Relaxed structures from a DFT study of the reaction Ru(Me-amd)2(CO)2* + H* → Ru(Me-amd)(CO)2* + HMe-amd* on Ru(0001) precovered with 10.1 H per nm²

They can include metastable forms and reference structures, such as a clean host or a free molecule. Learned potentials proposed many of the starting structures, and made any amorphous part.

A slab (H16Ru100), relaxed in rev-vdW-DF2 with the first 50 atoms held:
116
Lattice="13.5531 0 0 -6.7765 11.7373 0 0 0 27.5" pbc="T T F"
Ru 0 1.565 6
Ru 2.711 1.565 6
Ru 5.421 1.565 6
Ru 8.132 1.565 6
Ru 10.842 1.565 6
Ru -1.355 3.912 6
Ru 1.355 3.912 6
Ru 4.066 3.912 6
Ru 6.777 3.912 6
Ru 9.487 3.912 6
Ru -2.711 6.26 6
Ru 0 6.26 6
Ru 2.711 6.26 6
Ru 5.421 6.26 6
Ru 8.132 6.26 6
Ru -4.066 8.607 6
Ru -1.355 8.607 6
Ru 1.355 8.607 6
Ru 4.066 8.607 6
Ru 6.776 8.607 6
Ru -5.421 10.955 6
Ru -2.711 10.955 6
Ru 0 10.955 6
Ru 2.711 10.955 6
Ru 5.421 10.955 6
Ru 1.355 0.782 8.138
Ru 4.066 0.782 8.138
Ru 6.777 0.782 8.138
Ru 9.487 0.782 8.138
Ru 12.198 0.782 8.138
Ru 0 3.13 8.138
Ru 2.711 3.13 8.138
Ru 5.421 3.13 8.138
Ru 8.132 3.13 8.138
Ru 10.843 3.13 8.138
Ru -1.355 5.477 8.138
Ru 1.355 5.477 8.138
Ru 4.066 5.477 8.138
Ru 6.777 5.477 8.138
Ru 9.487 5.477 8.138
Ru -2.711 7.825 8.138
Ru 0 7.825 8.138
Ru 2.711 7.825 8.138
Ru 5.421 7.825 8.138
Ru 8.132 7.825 8.138
Ru -4.066 10.172 8.138
Ru -1.355 10.172 8.138
Ru 1.355 10.172 8.138
Ru 4.066 10.172 8.138
Ru 6.777 10.172 8.138
Ru 0.001 1.565 10.27
Ru 2.712 1.564 10.27
Ru 5.427 1.564 10.264
Ru 8.133 1.56 10.266
Ru 10.841 1.565 10.258
Ru -1.355 3.912 10.268
Ru 1.355 3.911 10.27
Ru 4.068 3.911 10.269
Ru 6.78 3.91 10.267
Ru 9.488 3.914 10.256
Ru -2.709 6.262 10.262
Ru -0.002 6.263 10.264
Ru 2.711 6.26 10.258
Ru 5.424 6.262 10.265
Ru 8.132 6.259 10.26
Ru -4.063 8.606 10.264
Ru -1.351 8.609 10.27
Ru 1.362 8.61 10.261
Ru 4.06 8.61 10.261
Ru 6.775 8.606 10.263
Ru 0.008 10.95 10.251
Ru -5.421 10.956 10.268
Ru -2.706 10.952 10.262
Ru 2.711 10.953 10.27
Ru 5.42 10.953 10.257
Ru 6.788 0.751 12.342
Ru 9.489 0.775 12.328
Ru 0.035 7.845 12.345
Ru 2.712 7.829 12.323
Ru 5.386 7.848 12.346
Ru -1.323 10.194 12.342
Ru 1.359 10.17 12.324
Ru 4.059 10.166 12.325
Ru 1.353 0.784 12.393
Ru 4.089 0.771 12.363
Ru 12.164 0.762 12.361
Ru 0.004 3.127 12.391
Ru 2.71 3.13 12.393
Ru 5.423 3.107 12.392
Ru 8.158 3.097 12.368
Ru 10.823 3.1 12.363
Ru -1.332 5.487 12.391
Ru 1.37 5.51 12.361
Ru 4.055 5.505 12.361
Ru 6.755 5.489 12.394
Ru 9.485 5.457 12.386
Ru -2.689 7.835 12.394
Ru 8.113 7.836 12.39
Ru -4.045 10.187 12.391
Ru 6.745 10.169 12.362
H 1.35 2.347 13.442
H 4.088 2.337 13.434
H 6.809 2.307 13.416
H 12.148 2.319 13.42
H 0 4.719 13.426
H 5.42 4.715 13.418
H 8.14 4.685 13.412
H 10.827 4.685 13.409
H 2.713 4.752 13.428
H 9.484 7.042 13.403
H -1.334 7.058 13.425
H 6.751 7.058 13.422
H -2.686 9.399 13.422
H 8.115 9.384 13.413
H -4.049 11.723 13.433
H 6.723 11.713 13.421
